Calculations on Si0.58Al0.28Sr0.14O1.405N0.21 glass with HSE06 (remark: a learned potential made the glass) yield a theoretical gap with tail states of 5.06 eV.

With r2SCAN, we obtain for amorphous Hf82Al10Mg8 oxynitride with 40% N (remark: a learned potential made the glass) a static dielectric constant of 21.1.

With r2SCAN with HSE06's shift, we obtain for 90SiO2–10GeO2 glass (mol%) (remark: a learned potential made the glass) a theoretical Tauc gap of 6.73 eV and a refractive index at 633 nm of 1.463.

With r2SCAN+rVV10, we obtain for 25.8Al2O3–48.5SnO2–15.2In2O3–10.6Ga2O3 glass (mol%) (remark: a learned potential made the glass) a density of 5.421 g/cm³, a Young's modulus of 127 GPa, a mean coordination of the cations of 5.20, a mean bond length of 1.980 Å and a formation energy of -2.24 eV/atom.

With r2SCAN+rVV10, we obtain for Sb18Te82 glass (remark: a learned potential made the glass) a density of 5.837 g/cm³, a Young's modulus of 19.3 GPa, a mean coordination of 2.50, a mean bond length of 2.886 Å and a formation energy of 0.0735 eV/atom.

Calculations on 32.3In2O3–29Ga2O3–38.7ZnO glass (mol%) with r2SCAN+rVV10 (remark: a learned potential made the glass) yield a density of 6.025 g/cm³, a Young's modulus of 106 GPa, a mean coordination of the cations of 4.92, a mean bond length of 2.035 Å and a formation energy of -1.81 eV/atom.

Calculations on 51.5Al2O3–48.5SiO2 glass (mol%) with r2SCAN (remark: a learned potential made the glass) yield a theoretical gap with tail states of 4.31 eV.

With r2SCAN+rVV10, we obtain for amorphous In75Sn25 oxide (remark: a learned potential made the glass) a density of 6.809 g/cm³, a Young's modulus of 108 GPa, a mean coordination of the cations of 5.69, a mean bond length of 2.134 Å and a formation energy of -1.77 eV/atom.

Calculations on Ge29Si24Te31Se16 glass with r2SCAN+rVV10 (remark: a learned potential made the glass) yield a density of 4.600 g/cm³, a Young's modulus of 34.9 GPa, a mean coordination of 3.05, a mean bond length of 2.509 Å and a formation energy of -0.0189 eV/atom.

Calculations on non-crystalline Mo72Ti16Y12 with r2SCAN (remark: a learned potential made the glass) yield a density of 8.124 g/cm³, a mean coordination of 12.7, a mean bond length of 2.966 Å and a formation energy of 0.269 eV/atom.

With r2SCAN with HSE06's shift, we obtain for Al0.57B0.43O0.965N0.357 glass (remark: a learned potential made the glass) a theoretical Tauc gap of 5.23 eV and a refractive index at 633 nm of 1.728.

With r2SCAN with HSE06's shift, we obtain for Sb18Ge16As15Te51 glass (remark: a learned potential made the glass) a refractive index at 1550 nm of 4.748.

With r2SCAN+rVV10, we obtain for amorphous Hf37La31Al25Zr7 oxynitride with 22% N (remark: a learned potential made the glass) a density of 6.857 g/cm³, a Young's modulus of 114 GPa, a mean coordination of the cations of 5.76, a mean bond length of 2.212 Å and a formation energy of -3.14 eV/atom.

With r2SCAN, we obtain for 65TiO2–35BaO glass (mol%) (remark: a learned potential made the glass) a static dielectric constant of 19.7.

With r2SCAN with HSE06's shift, we obtain for Ge47Te37Se16 glass (remark: a learned potential made the glass; this method failed a lab check: Tauc gap, between like materials) a theoretical Tauc gap of 0.552 eV.

With r2SCAN, we obtain for 63ZrO2–19.2La2O3–17.8Al2O3 glass (mol%) (remark: a learned potential made the glass) a static dielectric constant of 19.7.